When thortveitite-type magnesium pyroarsenate is calculated with DFT-r2SCAN, the hole eff. mass (directional harmonic avg.) is 1.388 m_e.